compound & symmetry & method & formation enthalpy [eV atom⁻¹] & expt. \\
\hline
Li2CuCl4 & C2/m & r²SCAN & -1.50 & - \\
monoclinic lithium manganese borate & Cc, no. 9 & r2SCAN+U & -2.39 & - \\
PaIrSn & F-43m & r2SCAN+rVV10 & -0.73 & - \\
YFe2Co3 & P6/mmm & r²SCAN & -0.15 & - \\
trigonal Zr$_{2}$CH & P3m1, no. 156 & r²SCAN & -0.82 & - \\
triclinic Li$_{3}$SrTaO$_{5}$ & P$\bar{1}$, no. 2 & r²SCAN & -2.70 & - \\
monoclinic Cs$_{3}$Lu$_{2}$Mg$_{2}$Cl$_{13}$ & C2, no. 5 & r2SCAN+rVV10 & -2.44 & - \\
1T-Sc2CCl2 & P-3m1 & r2SCAN+rVV10 & -1.88 & - \\
Na7LiCaAs & P4/nmm & GGA-PBE & -0.28 & - \\
orthorhombic lanthanum tungsten nitride & Cmcm, no. 63 & r²SCAN & -1.19 & - \\
rhombohedral Sr$_{3}$Sc$_{3}$(BO$_{3}$)$_{5}$ & R3, no. 146 & r²SCAN & -3.19 & - \\
CrMnB2 & Amm2 & r²SCAN & -0.43 & - \\
Tl2CuPS4 & C2 & r²SCAN & -0.41 & - \\
monoclinic CaLaAsTe & P2$_{1}$/m, no. 11 & GGA-PBE & -1.56 & - \\
tetragonal KFe$_{2}$As$_{2}$ & I4/mmm, no. 139 & r²SCAN & -0.40 & - \\
rhombohedral Sc$_{3}$V$_{2}$Ni$_{15}$ & R$\bar{3}$m, no. 166 & GGA-PBE & -0.35 & - \\
PbMnO3 & Pnma & r2SCAN+U & -1.57 & - \\
monoclinic Na$_{2}$BeB$_{2}$O$_{5}$ & C2/c, no. 15 & r²SCAN & -2.56 & - \\
trigonal CaBe$_{2}$P$_{2}$ & P$\bar{3}$m1, no. 164 & r²SCAN & -0.86 & - \\
tetragonal TiFeSb & P4/nmm, no. 129 & r2SCAN+rVV10 & -0.34 & - \\
CaEuO2 & R-3m & r²SCAN & -3.09 & - \\
FeGe3O8 & Cmmm & r2SCAN+U & -1.72 & - \\
rhombohedral Tl$_{3}$SbS$_{3}$ & R3m, no. 160 & r2SCAN+rVV10 & -0.37 & - \\
orthorhombic Ba$_{2}$CdP$_{2}$ & Cmc2$_{1}$, no. 36 & HSE & -1.01 & - \\
orthorhombic iron disilicide & - & r²SCAN & -0.28 & formation enthalpy -19.4 kcal/mol (β-lebeauite, 298 K) \\
MgIn2ZrN4 & Pmn21 & r²SCAN & -0.77 & - \\
hexagonal K$_{2}$Pt & P6$_{3}$/mmc, no. 194 & r²SCAN & -0.01 & - \\
tetragonal VReTcP & I$\bar{4}$, no. 82 & GGA-PBE & -0.46 & - \\
orthorhombic NiCrS$_{2}$Cl & Pnma, no. 62 & r²SCAN & -0.89 & - \\
rhombohedral Ge$_{2}$Si$_{7}$Cl & R$\bar{3}$m, no. 166 & r2SCAN+rVV10 & -0.16 & - \\
antiperovskite Mn3InN & Pm-3m & r²SCAN & -0.34 & - \\
cubic LuCu$_{3}$Fe$_{4}$O$_{12}$ & Im$\bar{3}$, no. 204 & r2SCAN+U & -1.59 & - \\